Computed values

Measurements on La2O3 (P-3m1) find an electron affinity of 1.9 eV. According to PBEsol, a (0001) slab of hexagonal La$_2$O$_3$ (P-3m1) (18.1 Å film) has an electron affinity of 1.61 eV.
According to PBE, a (110) film of In (about 15 Å thick, with Al for the outermost In) (remark: doubtful) has an electronic density of states near the Fermi level (within about 0.2 eV) of 0.476 states/eV per atom.
At the r2SCAN+D3(BJ) level, MoReS$_4$ (Cc) shows an electronic density of states near the Fermi level (within about 0.4 eV) of 0.474 states/eV per atom.
At the PET-MAD-S 1.6 (machine-learned potential) level, ordered Si$_{1.5}$Ge$_{0.5}$C (I-4m2) shows a C$_{44}$ of 117.1 GPa.
According to PBE, neutral V$_{\mathrm{W}}$ in ordered W$_{0.5}$Mo$_{0.5}$Ge$_{0.5}$Si$_{1.5}$ (Amm2) (36-atom cell) has a mean outward NN displacement Δr around the defect of -0.051 angstrom and a maximum atomic displacement in the host lattice of 0.168 angstrom.
According to PBEsol, neutral V$_{\mathrm{Sn}}$ in SnSi$_2$O$_6$ (C2/c) (36-atom cell, from the pure elements) has a defect formation enthalpy ΔH$_f$ of 12.11 eV.
At the SevenNet-l3i5 (machine-learned potential) level, a nanosheet of Al$_2$BN$_3$ (remark: doubtful: the cell and its end members may not have kept one structure) shows an E$_{mix}$ (reference: BN and AlN sheets of the same type) of 75.69 meV per atom.
At the vdW-DF-C09 level, Cu$_2$Bi$_2$Al$_2$S$_3$Cl$_8$ (P6$_3$/m) shows a m$_e$* of 0.50 m₀.
At the PBE level, Zr$_3$CN$_2$ (Immm) shows a calculated density of 6.969 g/cm^3, a ⟨d$_{NN}$⟩ of 2.307 angstrom, a lattice parameter along the a axis of 3.280 angstrom, a length of lattice vector b of 4.630 angstrom, a c of 9.844 angstrom and an average bond length from N to its 6 closest atoms of 2.324 angstrom.
According to PBE, S$_{\mathrm{B}}$ in hexagonal RhB (1 in 16) (remark: doubtful: it includes the strain energy of another functional's geometry) has a substitution energy E$_{sub}$ of 2.96 eV.
At the PBEsol level, Ge$_{\mathrm{Ga}}$ (site 1 of 2) in Ga$_2$AlP$_3$ (P3m1) (1 in 8) shows a lattice parameter along the a axis of 3.863 angstrom, a c of 9.412 angstrom, a ⟨d$_{NN}$⟩ (dopant site, 4-fold coordination) of 2.395 angstrom and a lattice volume change on a per-atom basis of 0.259 %.
At the r2SCAN+D3(BJ) level, a nanosheet of GeCrTe$_3$ (R-3) (2 layers) shows an energy of cleavage of 0.34 J m⁻².
At the PBEsol level, the (100) surface of Ag2NiSn (P4/nmm) (6.3 Å film) shows a ⟨d$_{NN}$⟩ of 2.638 angstrom, a vertical distance between the film's topmost and bottommost nuclei of 4.463 angstrom and a closest atom–atom distance of 2.510 angstrom.
According to PBE, neutral V$_{\mathrm{N}}$ (site 1 of 4) in Hf$_4$ZrCN$_4$ (Cm) (30-atom cell, from the pure elements) (remark: doubtful: it includes the strain energy of another functional's geometry) has a defect formation enthalpy ΔH$_f$ of 3.53 eV.
According to rSCAN, a (110)-oriented slab of CuZn (about 8 Å thick) has an electronic density of states near the Fermi level (within about 0.2 eV) of 0.343 states/eV per atom.
According to MACE-MPA-0 (machine-learned potential), In2GaAlO6 (R3) has a Θ$_D$ (elastic) of 533.4 K.